{"formula": "Pd3S2 (10-11) surface", "sg": "#155", "case": "thickness t = 17.5 Å", "xc": "optB88-vdW", "density of states within about 0.2 eV of the Fermi level [states/eV per atom]": 0.406}
{"formula": "NbCoSi (001) surface", "sg": "#129", "case": "thickness t = 12.3 Å", "xc": "r²SCAN", "density of states within about 0.2 eV of the Fermi level [states/eV per atom]": 0.445}
{"formula": "NbRh4Al5 (110) surface", "sg": "#123", "case": "thickness t = 4.2 Å", "xc": "HSE06", "remark": "doubtful: the k-mesh, or the interpolation on it, may be too coarse", "density of states within about 0.2 eV of the Fermi level [states/eV per atom]": 0.292}
{"formula": "Ba3Ga2 (110) surface", "sg": "#15", "case": "thickness t = 12.3 Å", "xc": "HSE06", "density of states within about 0.2 eV of the Fermi level [states/eV per atom]": 0.673}
{"formula": "Zr4N5 (100) surface", "sg": "#87", "case": "thickness t = 10.8 Å", "xc": "HSE06", "density of states within about 0.2 eV of the Fermi level [states/eV per atom]": 0.129}
{"formula": "CoPt2Ni3 (11-20) surface", "sg": "#156", "case": "thickness t = 6.6 Å", "xc": "PBEsol", "density of states within about 0.2 eV of the Fermi level [states/eV per atom]": 1.458, "spin polarisation near the Fermi level [%]": -64.69, "largest spin moment on one atom [μB]": 1.992}
{"formula": "Ba2TiSe4", "sg": "#139", "xc": "v2-sregTM", "density of states within about 0.2 eV of the Fermi level [states/eV per atom]": 0.084}
{"formula": "YRh2B2C", "sg": "I4/mmm", "xc": "rev-vdW-DF2", "density of states within about 0.2 eV of the Fermi level [states/eV per atom]": 0.343}
{"formula": "SrLa2Sn2 (100) surface", "sg": "#127", "case": "thickness t = 13.5 Å", "xc": "r²SCAN", "density of states within about 0.2 eV of the Fermi level [states/eV per atom]": 0.626}
{"formula": "BaZrPd2Sb2 (10-10) surface", "sg": "#164", "case": "thickness t = 11.8 Å", "xc": "r²SCAN", "density of states within about 0.2 eV of the Fermi level [states/eV per atom]": 0.339}
{"formula": "TiNbWAl", "sg": "P4mm", "xc": "LDA", "density of states within about 0.2 eV of the Fermi level [states/eV per atom]": 0.572, "mean Fermi velocity [10⁵ m/s]": 2.708}
{"formula": "Y4SnC2Bi (11-20) surface", "sg": "#187", "case": "thickness t = 5.4 Å", "xc": "r²SCAN", "density of states within about 0.2 eV of the Fermi level [states/eV per atom]": 0.564}